Computed values

2H-AlN, Li_i center, charge state +1 by hybrid DFT (HSE06) → Li–N distance to the 3 nearest N neighbors 1.92 Å, k_stretch(Li–N) for the 3 nearest N atoms 2.7 eV/Å², Li–Al distance to the 3 nearest Al neighbors 2.23 Å, k_stretch(Li–Al) for the 3 nearest Al atoms 5.5 eV/Å², Li–Al distance (4th to 6th nearest Al atoms) 2.35 Å, k_stretch(Li–Al) for the 4th–6th nearest Al 4.1 eV/Å²